Sn$_{2}$HfSe$_{6}$ (#164) / rVV10 (remark: without LO-TO splitting) / highest-frequency Γ mode without LO–TO splitting: 238 1/cm
OsTaLiSi (#216) / PET-OMat-S+D3(BJ) (machine-learned potential) (remark: without LO-TO splitting) / highest-frequency Γ mode without LO–TO splitting: 465 1/cm
Fe$_{5}$Si (#65) / PET-OMat-S (machine-learned potential) (remark: without LO-TO splitting) / highest-frequency Γ mode without LO–TO splitting: 341 1/cm
In$_{2}$CuPSe$_{2}$ (#119), under 8 GPa pressure / BLYP+SOC (remark: without LO-TO splitting) / highest-frequency Γ mode without LO–TO splitting: 326 1/cm
Sc$_{3}$YO$_{8}$ (#8), +1.6% biaxial strain parallel to (010), zero out-of-plane strain / PBEsol (remark: without LO-TO splitting) / highest-frequency Γ mode without LO–TO splitting: 907 1/cm
Ni$_{4}$CoMn (#25), under 20 GPa pressure / r²SCAN (remark: without LO-TO splitting) / highest-frequency Γ mode without LO–TO splitting: 328 1/cm
Ga$_{4}$NP$_{2}$Sb (#156) / HSE06 (remark: without LO-TO splitting) / highest-frequency Γ mode without LO–TO splitting: 615 1/cm
ordered CsBaAs$_{0.5}$Sb$_{0.5}$ (#99), under 0.5 GPa pressure / r2SCAN+D4 (remark: without LO-TO splitting) / highest-frequency Γ mode without LO–TO splitting: 122 1/cm
NiRu$_{5}$ (#123) / PET-OMat-S (machine-learned potential) (remark: without LO-TO splitting) / highest-frequency Γ mode without LO–TO splitting: 243 1/cm
AgPdAu6 (I4/mmm) / PBEsol (remark: without LO-TO splitting) / highest-frequency Γ mode without LO–TO splitting: 174 1/cm
AlAu$_{2}$Mg (#123) / PET-OMat-S (machine-learned potential) (remark: without LO-TO splitting) / highest-frequency Γ mode without LO–TO splitting: 258 1/cm
ordered Ga$_{0.8}$Al$_{0.2}$As$_{0.2}$P$_{0.8}$ (#160) / PET-OMAD-S (machine-learned potential) (remark: without LO-TO splitting) / highest-frequency Γ mode without LO–TO splitting: 439 1/cm